First-principles data

WSi₂C₃ in Imm2, (100) surface plane, 4.6 Å thin film by HSE06 hybrid DFT (remark: doubtful: it includes the strain energy of another functional's geometry) -> E_surf 1.93 J/m²
AlIn₂NiIr₂Ti₃ in Amm2 by r2SCAN-L -> electronic density of states near the Fermi level (within about 0.2 eV) 0.312 states/eV per atom
CaPuO4 in R-3m by HSE06 hybrid DFT -> max. atomic spin moment ms 2.369 μB
Mn₂CdBr₆ in P3̄1m, atomically thin sheet, 1-layer-thick film by HISS -> conduction band minimum below the vacuum level 2.97 eV
TiHf₅N₅ in C2/m, neutral point defect Vac_{N} (site 3 of 3), simulation box of 33 atoms by r2SCAN+SOC -> electronic density of states near the Fermi level (within about 0.4 eV) 0.408 states/eV per atom
Al₃MoW₂N₆ in P3m1 by r2SCAN meta-GGA -> spin polarization near EF -26.49 %, max. atomic spin moment ms 0.333 μB
L12 Pt3Ag in Pm-3m, Y substituting for Ag, 1 in 8 by DFT (PBEsol) -> electronic density of states near the Fermi level (within about 0.4 eV) 0.884 states/eV per atom
NaKPH in P3m1, (112̄0) surface plane, 7.4 Å thin film by HISS (remark: doubtful: it includes the strain energy of another functional's geometry) -> E_surf 0.37 J/m²
TiCoPtAl in R3m, neutral Pt-on-Co antisite, 32-atom cell, from the pure elements by HSE06 hybrid DFT (remark: doubtful: it includes the strain energy of another functional's geometry) -> energy of formation 0.53 eV
TlRb₂As in Amm2 by DFT (PBEsol) -> bulk modulus B0 15 GPa
InCaAs in P4/nmm by HSE12 -> electronic density of states near the Fermi level (within about 0.2 eV) 0.211 states/eV per atom
Li3NbO4 in I-43m, Cd substituting for Li, 1 in 12 by r2SCAN meta-GGA -> cell spin magnetic moment 1 μB, max. atomic spin moment ms 0.344 μB